[ωB97M-V//ωB97X-D3(BJ)] gas-phase reaction Co(tmeda)Cl₂ + Si₂H₆ → CoH(tmeda)Cl + SiH₃SiH₂Cl, tmeda: tetramethylethylenediamine (remark: not checked against measurements): activation enthalpy ΔH‡ at 298 K (quartet pathway, relative to isolated reactants) = 96.1 kJ mol⁻¹
[ωB97M-V//ωB97X-D3(BJ)] addition channel of the gas-phase MoOCl₃ + SiH₄ reaction leading to MoH(SiH₃O)Cl₃ (remark: not checked against measurements): ΔH‡(298 K) relative to separated reactants on the doublet surface = 69.9 kJ mol⁻¹
[ωB97M-V//ωB97X-D3(BJ)] reaction of SiH₂Cl₂ with HCOOH to form SiHCl₂OCHO and H₂ in the gas phase (remark: this method missed its lab check on activation energies): enthalpic barrier at 298 K from infinitely separated reactants along the singlet reaction path = 89.6 kJ mol⁻¹
[rev-vdW-DF2//PBE0-D3(BJ)] the gas-phase reaction cyclo[CHCHCHCHCHCHCHCH] → cyclo[CCHCHCCHCHCHCH] + H2 (remark: the same calculation in ωB97M-V missed its lab check on main-group barriers): single-step activation enthalpy at 298 K = 408.9 kJ mol⁻¹
[PW6B95-D3(BJ)//ωB97X-D3(BJ)] SiCl₄ + Si₂H₆ → SiHCl₃ + SiH₃SiH₂Cl (gas-phase ligand exchange) (remark: not checked against measurements): enthalpic barrier at 298 K from infinitely separated reactants along the singlet reaction path = 167.3 kJ mol⁻¹
[r²SCAN-D4//ωB97X-D3(BJ)] formation of PtHCl(PF₃)₃ from Pt(PF₃)₃ and HCl by gas-phase oxidative addition (remark: the same calculation in ωB97M-V missed its lab check on activation energies): enthalpic barrier at 298 K from infinitely separated reactants along the singlet reaction path = 29.9 kJ mol⁻¹
[PBE0-D3(BJ)//ωB97X-D3(BJ)] reaction of Ni(CH₂CHCH₂)₂ with CH₃OH to form Ni(CH₂CHCH₂)(CH₃O) and CH₃CHCH₂ in the gas phase (remark: the same calculation in ωB97M-V missed its lab check on activation energies; the saddle lies below the separated products; part of the path wasn't followed, so the barrier may be higher): enthalpic barrier at 298 K from infinitely separated reactants along the singlet reaction path = 40.8 kJ mol⁻¹
[r²SCAN-D4//PBE0-D3(BJ)] gas-phase reaction AsMe3 + HF → AsMe2F + CH4 (remark: not checked against measurements; the barrier from the reactants' complex may be much higher): enthalpy of activation, ΔH‡, at T = 298 K for a single step, with separated reactants as the zero of enthalpy = 175.6 kJ mol⁻¹
[r²SCAN-D4//PBE0-D3(BJ)] the gas-phase reaction Zr(NHMe)(NMe2)3 → ZrH(NMe2)3 + HN=CH2 (remark: not checked against measurements; the saddle lies below the separated products): single-step enthalpy barrier at 298 K = 175.3 kJ mol⁻¹
[r²SCAN-D4//ωB97X-D3(BJ)] gas-phase reaction HfCpCl3 + SiF(OSiH3)3 → HfCpCl2F + SiCl(OSiH3)3, second reactant: a molecular model of a fluoride; surface modeled: silica (remark: not checked against measurements; another of the model's groups binds in the highest saddle, which may lie too low): enthalpic barrier at 298 K from infinitely separated reactants along the singlet reaction path = 56.4 kJ mol⁻¹
[PBE0-D3(BJ)] the gas-phase reaction Hf(OMe)4 + HF → HfF(OMe)3 + MeOH (remark: not checked against measurements; the reactants first form a complex; the barrier from the reactants' complex may be much higher): enthalpy of activation, ΔH‡, at T = 298 K for a single step, with separated reactants as the zero of enthalpy = -42.7 kJ mol⁻¹, activation entropy ΔS‡ at 298 K and 1 bar, elementary step, referenced to the isolated reactants = -132 J/(mol K)
[PBE0-D3(BJ)//ωB97X-D3(BJ)] the gas-phase protolysis Si(CH3)3(N(CH3)2) + HCOOH → Si(CH3)2(N(CH3)2)(OCHO) + CH4 (remark: the same calculation in ωB97M-V missed its lab check on activation energies): enthalpic barrier at 298 K from infinitely separated reactants along the singlet reaction path = 142.4 kJ mol⁻¹
[ωB97M(2)//PBE0-D3(BJ)] gas-phase reaction SiH3Cl + H2O → SiH2Cl(OH) + H2 (remark: not checked against measurements; the barrier from the reactants' complex may be much higher): enthalpy of activation, ΔH‡, at T = 298 K for a single step, with separated reactants as the zero of enthalpy = 134.9 kJ mol⁻¹
[ωB97M-V//ωB97X-D3(BJ)] gas-phase reaction HN(CH3)2 + cyclo[CH2SiH2CH2SiH2] → CH3N(CH3)SiH2CH2SiH2CH3, second reactant: a molecular model of a carbosilane ring of two Si; surface modeled: a low-k organosilicate (remark: not checked against measurements): enthalpic barrier at 298 K from infinitely separated reactants along the singlet reaction path = 94.9 kJ mol⁻¹
[ωB97M-V//ωB97X-D3(BJ)] gas-phase protolysis WH2Cp2 + HI → WHCp2I + H2 (remark: this method missed its lab check on activation energies): enthalpic barrier at 298 K from infinitely separated reactants along the singlet reaction path = 84.4 kJ mol⁻¹
[ωB97M-V//ωB97X-D3(BJ)] the gas-phase abstraction HfCl4 + SiH3 → HfCl3 + SiH3Cl (remark: this method missed its lab check on activation energies; the saddle lies below the separated products; strong spin-orbit coupling is left out): ΔH‡(298 K) relative to separated reactants on the doublet surface = 20.2 kJ mol⁻¹